Simulation summary

Q: What does a mean-field microkinetic model on RPBE//rev-vdW-DF2 (worse than guessing on published processes) give for NiSi thermal ALD with an AB sequence of Ni(Me-amd)2 and SiH3N(CH3)2 on Ni/Si-terminated NiSi(010) (axes b < a < c) (doses: 10 Pa for 2 s then 100 Pa for 10 s, with 5 s purges, Me-amd: N,N'-dimethylacetamidinate) (remark: this model missed its lab check; may include a sideways shift of the top layer, which this method favours; growth from the precursor alone may be false; the precursor already loosens a ligand as it lands; the model has no sink for the precursor's carbon, so any that stays limits growth; saturation is unsure, as dense layers rebuild the surface; unlimited, CVD-like growth from an endless supply of gas, off the film's composition, with solid C favoured; not yet steady)?
A: The net Ni growth per cycle at 200 °C is 1.9 atoms/nm² and the net Si growth per cycle at 200 °C is 0.00 atoms/nm².

Q: What does a mean-field microkinetic model on RPBE//rev-vdW-DF2 (worse than guessing on published processes) give for thermal ALD of Ni on Ni(111) from NiCp(NO), then chd (doses: 10 Pa for 2 s then 100 Pa for 10 s, with 5 s purges, chd: 1,3-cyclohexadiene) (remark: this model missed its lab check; the model has no sink for the precursor's carbon, so any that stays limits growth; no growth of Ni, with solid C favoured; that may be false, as this functional puts deposition too far uphill)?
A: The net Ni growth per cycle at 200 °C is 0.0093 atoms/nm² and the net Ni growth per cycle at 300 °C is 0.017 atoms/nm².